Simulation summary

## amorphous form of InGaZnO₄, In atom (bonded to 6 O; to 5 O without the defect; 2.53 Å from the defect) at interstitial H (charge +1; as a hydroxyl; nearest metals Zn at 2.3 Å, In at 2.5 Å, Zn at 2.6 Å, Ga at 2.6 Å and Zn at 2.8 Å)
r2SCAN meta-GGA results
remark: not checked against measurements; a learned potential made the glass; without the cell's charged background, about 0.2 eV higher per unit of positive charge; with the core hole its sign may differ
initial-state ΔBE(In 1s) vs. the In mean in the defect-free film: 0.86 eV
initial-state In 1s core-level binding energy shift relative to the same atom in the defect-free structure: 0.04 eV